Formula, Symmetry, System, Functional, Remark, Density of states within about 0.4 eV of the Fermi energy [states/eV per atom]
Ni6SiSb, #123, "Bi_Sb, sublattice concentration 1/4", MS0, -, 0.700
Mg5Zn3, #12, "Au_Zn (next to 8 Mg and 4 Zn), sublattice concentration 1/12", TM, doubtful, 0.317
Sc8Sn3GeSe4, #166, -, LDA, -, 0.428
Au3InGaSb, #11, -, r²SCAN+D3(BJ), -, 0.368